Calculated properties

Crystal & Symmetry & System & Functional & Remark & Surface energy γ [J/m2] \\
\hline
(311)-oriented Be$_{3}$GePN$_{5}$ surface & P$\bar{4}$, tetragonal & - & r2SCAN meta-GGA & may be polar & 2.8 \\
(001)-oriented Pd$_{9}$Co$_{4}$Fe$_{3}$Mn$_{2}$ surface & P4/mmm, tetragonal & - & r2SCAN meta-GGA & - & 1.6 \\
(20$\bar{1}$)-oriented Nb$_{4}$TaS$_{4}$ surface & Pm, monoclinic & - & r2SCAN meta-GGA & - & 1.2 \\
(20$\bar{2}$1)-oriented Ru$_{2}$Si surface & P$\bar{6}$2m, hexagonal & - & r2SCAN meta-GGA & - & 2.3 \\
TiPd2Be & Fm-3m & (331) surface & r2SCAN meta-GGA & - & 1.8 \\
(0001)-oriented AlGaSe$_{3}$ surface & P31c, trigonal & - & r²SCAN+rVV10 & may be polar & 0.2 \\
Na2HgSn2F12 & R-3 & (01-15) surface & r²SCAN+rVV10 & - & 0.5 \\
(101)-oriented ZnCdCu$_{4}$Ge$_{2}$O$_{8}$ surface & P1, triclinic & - & r2SCAN meta-GGA & may be polar & 0.7 \\
(113)-oriented Lu$_{16}$O$_{23}$ surface & P1, triclinic & - & r2SCAN meta-GGA & - & 1.1 \\
(111)-oriented Zn$_{9}$InC$_{10}$N$_{20}$ surface & P1, triclinic & - & r2SCAN meta-GGA & - & 0.4 \\
Co5Al4Si & P4/mmm & (110) surface & r2SCAN meta-GGA & - & 2.1 \\
CdIn2O2Br4 & P21/c & (502) surface & r²SCAN+rVV10 & - & 0.4 \\